Computed values

crystal	space group	theory	bulk modulus K [GPa]
Ga2HgMg3Pt6	I4/mmm, tetragonal	r2SCAN	160
In31MoS8Se40	P1, triclinic	r²SCAN+rVV10	43
Al4CrGa2O24SiV4	P1, triclinic	r2SCAN	109
AlCo4Fe3	Im-3m, cubic	r2SCAN	202